Within transition-state theory on HSE06-D3(BJ)//r2SCAN+rVV10, the reaction O-[C5H10F3Si]* + MoCl5 → O-MoCl4* + [C5H10F3Si]Cl at a full inhibitor layer of (dimethylamino)dimethyl(3,3,3-trifluoropropyl)silane (bound by SiMe2(C2H4CF3)(NMe2) + H* → SiC5H10F3* + C2H7N; 2.1 per nm²), less one molecule per cell, on amorphous SiO2 with 4.1 OH per nm² (1.45 nm² cell, gas at 10 Pa) (remark: not checked against measurements; one patch of a glass that a learned potential made; the slab has a lower form; with estimated vibrations) is found to have a log10 of the rate constant of the reaction from the adsorbed state in s⁻¹ (400 °C) of -5.4.
The reaction O-H* + Hf(MeCp)2Me(OMe) → O-Hf(MeCp)2Me* + MeOH (Hf(MeCp)2Me(OMe) = methoxo(methyl)bis(methylcyclopentadienyl)hafnium) on O-terminated TiN(111) with 1 ML O on the sites of the next N layer and H on 1/3 of the O atoms (1.62 nm² supercell, gas pressure 10 Pa) was studied in transition-state theory on rev-vdW-DF2//r2SCAN+rVV10 (remark: this method missed its lab check on sticking probabilities; the saddle may be that of another motion; with estimated vibrations), where its log10 of the rate constant of the reaction from the adsorbed state in s⁻¹ (250 °C) equals -6.1.
Co(CO)3(NO) adsorbed on a full inhibitor layer of butanethiol (bound by BuSH → C4H9S* + ½ H2; 6.1 per nm²) on clean copper (111) surface (1.48 nm² supercell) was studied in r2SCAN+rVV10 (remark: not checked against measurements), where its molecular adsorption energy (negative if bound) equals -0.31 eV.
Within transition-state theory on r2SCAN+rVV10, the reaction [C3H4F3S]* + HfCl4 → Cl* + [C3H4F3S]HfCl3 at a full inhibitor layer of CF3C2H4SH (bound by CF3C2H4SH + OH* → C3H4SF3* + H2O; 3.3 per nm²) on amorphous HfO2 with 6.7 OH/nm² (1.19 nm² supercell, gas pressure 10 Pa) (remark: not checked against measurements; from a constrained structure, not a true saddle; one patch of a glass that a learned potential made; the constraint may raise the top; the products lie above the transition state; with estimated vibrations) is found to have a log10 of the prefactor of the reaction from the adsorbed state in s⁻¹ (250 °C) of 13.1 and a log10 of the rate constant of the reaction from the adsorbed state in s⁻¹ (250 °C) of 5.3.
(cyclopentadienyl)tris(dimethylamido)hafnium adsorbed on hydroxylated wurtzite ZnO(0001), with 5.6 bridging OH per nm² (1.08 nm² cell) was studied in transition-state theory on rev-vdW-DF2//r2SCAN+rVV10 (remark: not checked against measurements; a lower, reacted state exists; includes a rearrangement of the surface; the adsorbed molecule has a nearly broken bond; the polar slab has an unscreened field), where its Arrhenius activation energy of molecular desorption (250 °C) equals 1.75 eV, its log10 of the rate constant of molecular desorption in s⁻¹ (150 °C) equals 2.1, its log10 of the rate constant of molecular desorption in s⁻¹ (250 °C) equals 6.1, its log10 of the rate constant of molecular desorption in s⁻¹ (350 °C) equals 8.7 and its log10 of the rate constant of molecular desorption in s⁻¹ (450 °C) equals 10.7.
Within transition-state theory on optB88-vdW//r2SCAN+rVV10, bis(ethylcyclopentadienyl)ruthenium adsorbed on a full inhibitor layer of (3-aminopropyl)triethoxysilane (bound by APTES → SiC9H22NO3* + ½ H2; 1.3 per nm²) on clean ruthenium (0001) surface (1.57 nm² supercell) (remark: not checked against measurements; with estimated vibrations) is found to have a Arrhenius activation energy of molecular desorption (250 °C) of 1.06 eV, a log10 of the rate constant of molecular desorption in s⁻¹ (150 °C) of 5.6, a log10 of the rate constant of molecular desorption in s⁻¹ (250 °C) of 8.1 and a log10 of the rate constant of molecular desorption in s⁻¹ (350 °C) of 9.7.
The reaction O-H* + Ru(tmm)(CO)3 → O-Ru(CO)3(tmm·H)* (Ru(tmm)(CO)3 = tricarbonyl(trimethylenemethane)ruthenium) on GaN(0001) fully covered by OH and H2O in a 3:1 ratio, one per top Ga site (1.05 nm² supercell, gas pressure 10 Pa) was studied in transition-state theory on HSE06-D3(BJ)//r2SCAN+rVV10 (remark: r2SCAN+rVV10 missed its lab check on sticking probabilities; includes a surface proton's move; other bonds change too; the polar slab has an unscreened field; the slab has a lower form; with estimated vibrations), where its log10 of the reverse rate constant in s⁻¹ (250 °C) equals 6.1.
Within rev-vdW-DF2//r2SCAN+rVV10, the reaction SiH3(NSi2H6) → SiH2(NSi2H6)* + H* at a full inhibitor layer of butanethiol (bound by BuSH → C4H9S* + ½ H2; 6.1 per nm²), less one molecule per cell, on clean tungsten (110) surface (1.48 nm² supercell) (remark: not checked against measurements; other bonds change too; the reference layer relaxed to a lower form; the top may be a constrained point on the way into the layer) is found to have a transition-state energy (relative to the separated reactants) of 0.04 eV and a shift of the transition-state energy by the inhibitor (inhibited less uninhibited surface, each at its best site) of 6.03 eV.
Within r2SCAN+rVV10, the reaction MoO2Cl2 → MoO2Cl* + Cl* at a full inhibitor layer of hexanethiol (bound by HexSH → C6H13S* + ½ H2; 5.9 per nm²), less one molecule per cell, on clean molybdenum (110) surface (1.54 nm² supercell) (remark: not checked against measurements; the inhibitors move aside, over an unknown barrier; the reference layer relaxed to a lower form) is found to have a reaction energy (from the separated reactants to the adsorbed products) of -3.14 eV.
Within transition-state theory on rev-vdW-DF2//r2SCAN+rVV10, the reaction C2H5O* + H2O → EtOH + OH* at a full inhibitor layer of ethanol (bound by EtOH + OH* → C2H5O* + H2O; 5.7 per nm²) on native cobalt oxide, modelled as wurtzite CoO(0001) with 5.7 bridging OH/nm² (1.40 nm² supercell, gas pressure 10 Pa) (remark: r2SCAN+rVV10 missed its lab check on layers' densities and losses; the reference surface relaxed to a lower form; this method nearly closes the oxide's gap) is found to have a log10 of the reverse rate constant in s⁻¹ (250 °C) of 10.5, a Arrhenius activation energy of desorption of the gaseous product (250 °C) of 0.52 eV, a log10 of the rate constant of desorption of the gaseous product in s⁻¹ (250 °C) of 12.5 and a log10 of the reaction probability per collision (250 °C) of -3.3.
The reaction Ru(tmm)(CO)3 → Ru(tmm)(CO)2* + CO (Ru(tmm)(CO)3 = tricarbonyl(trimethylenemethane)ruthenium) at a full inhibitor layer of aniline (bound by aniline + OH* → C6H6N* + H2O; 2.7 per nm²), less one molecule per cell, on amorphous MoO3 with 4.1 OH per nm² (a model of molybdenum's native oxide) (1.46 nm² cell, gas at 10 Pa) was studied in transition-state theory on HSE06-D3(BJ)//r2SCAN+rVV10 (remark: not checked against measurements; a structure isn't fully relaxed; one patch of a glass that a learned potential made; with estimated vibrations), where its Arrhenius activation energy of desorption of the gaseous product (250 °C) equals 0.17 eV and its log10 of the rate constant of desorption of the gaseous product in s⁻¹ (250 °C) equals 12.6.
Within transition-state theory on r2SCAN+rVV10, bis(cyclopentadienyl)ruthenium adsorbed on (OH + H)/Si(100)-(2×1) (1 OH and 1 H per dimer, all OH on the same side of the row) (1.18 nm² supercell) (remark: not checked against measurements) is found to have a Arrhenius activation energy of molecular desorption (250 °C) of 0.75 eV, a log10 of the prefactor of molecular desorption in s⁻¹ (250 °C) of 16.6, a log10 of the rate constant of molecular desorption in s⁻¹ (150 °C) of 7.6, a log10 of the rate constant of molecular desorption in s⁻¹ (250 °C) of 9.3, a log10 of the rate constant of molecular desorption in s⁻¹ (350 °C) of 10.5 and a log10 of the rate constant of molecular desorption in s⁻¹ (450 °C) of 11.3.